First-principles data

| Compound | Symmetry | Case | Theory | Remark | Result | experiment |
|---|---|---|---|---|---|---|
| LiBiOSe | P4/nmm, no. 129 | - | r²SCAN | - | lowest ω_opt(Γ) (< 0 if imaginary) 27.12 cm-1; ε∞ (isotropic average) 7.790; directionally averaged long-wavelength refractive index 2.791 | - |
| monoclinic arsenic selenide | - | -3% uniaxial strain along [001], other dimensions held | DSH | - | calculated lowest direct band-gap energy E_dir 2.332 eV | unstrained As2Se3 (phase not stated): smallest direct gap 2.2 eV (single crystal, optical absorption and photoconduction) |
| Cu2CdSiSe2Te2 | C2, no. 5 | - | r²SCAN | doubtful | static dielectric constant ε0 12.1 | - |
| Ag-Cu compound AgCu | Pm-3m, no. 221 | - | PET-OMat-S (machine-learned potential) | - | stiffness matrix element C11 109.7 GPa; stiffness matrix element C12 112.5 GPa; stiffness matrix element C44 63.17 GPa | - |